Calculated properties

formula  case  functional  remark  result
loss of one H atom from adsorbed CH3CH2CH2CH3 to the Rh(211) surface, leaving CH3CH2CH2CH2* and H*  -  RPBE//rev-vdW-DF2  -  energy of the transition state relative to the gas-phase reactant 1.07 eV
the reaction HBr* → Br* + H* on Mo(110) precovered with 3.6 Br per nm²  1.12 nm² cell  RPBE//rev-vdW-DF2  any barrier to entering the layer is left out; the saddle is mainly another motion than the bond's breaking  energy of the transition state relative to the gas-phase reactant 0.17 eV
reaction Ru(C2H5)Cp(CO)2* → Ru(C2H4)Cp(CO)2* + H* on Ru(0001) precovered with 7.5 NH per nm²  cell cross-section 1.59 nm^2  RPBE//rev-vdW-DF2  -  energy of the transition state relative to the gas-phase reactant 2.42 eV; energy of the transition state less that on the clean surface, both relative to the gas 1.78 eV
O2* → 2 O* on acac-precovered Ir(111) (3.1 acac/nm²)  1.61 nm² cell, acac: acetylacetonate  rev-vdW-DF2  this method missed its lab check on clean surfaces' barriers; the layer has a lower arrangement that the search missed; the barrier may be far too high, as the path may not begin at the reactant's lowest pose; counts from the reactant's rearranged layer; the top may be too high, as its layer is in a higher form than the reactant's; the search may have missed a lower arrangement of the layer; any barrier to entering the layer is left out  energy of the transition state relative to the gas-phase reactant -1.08 eV